With r2SCAN+D3(BJ), we obtain for C$_2$I$_6$Sc$_6$Si in C2/m a hole effective mass (harmonic mean over directions) of 0.425 m0.

Calculations on C$_2$H$_2$Cl$_4$ in P2$_1$/c with PBEsol+D3(BJ) (remark: doubtful) yield a hole effective mass (harmonic mean over directions) of 3.161 m0.